Within PW91, zinc-blende aluminum monophosphide (space group F-43m) is found to have a volume per atom of 21 Å³/atom. CuHf (space group Pm-3m) was studied in RPBE, where its calculated Eg equals 0.0 eV. AsFe3O7 (space group R3m) (AFM stacking of FM (0001) layers) was studied in GGA-PBE, where its net spin moment equals 0.0 μB/atom. ordered SnSe0.25S0.25Te0.5 (space group P2/m) was studied in GGA-PBE, where its softest optical mode frequency at q = 0 (negative if unstable) equals -64.45 cm^-1.